DFT results

| formula | space group | case | functional | remark | result |
|---|---|---|---|---|---|
| monoclinic ZrO2 | - | niobium-silicon pair (NbZr–SiZr), charge 0, spin 1/2, about C1 symmetry, nucleus: Nb with 7 O at 2.00 to 2.51 Å, part of the defect and with the most spin | HSE06 | not checked against measurements | eQV_zz/h of the ⁹³Nb nucleus 102 MHz; EFG asymmetry (V_xx − V_yy)/V_zz 0.78 |
| monoclinic HfO2 | P2_1/c, monoclinic | niobium-scandium pair (NbHf–ScHf), charge +1, spin 1/2, about C1 symmetry, nucleus: Nb with 7 O at 1.88 to 2.28 Å, part of the defect, 4.27 Å from the atom with the most spin | DD-PBE0 on HSE06 geometries | not checked against measurements | eQV_zz/h of the ⁹³Nb nucleus -55.7 MHz |